Simulation summary

Crystal, Space group, System, Functional, Remark, Result
PtCu3Al, No. 160, "neutral Vac_Cu (next to 3 Al and 9 Cu), 35-atom supercell", WC, -, density of states within about 0.4 eV of the Fermi energy 0.400 states/eV per atom
Mg3CuAl3Ge2, No. 157, "neutral Vac_Al, 27-atom cell, μi = μi(pure element)", HSE06, doubtful: it includes the strain energy of another functional's geometry, formation energy E_f 0.8 eV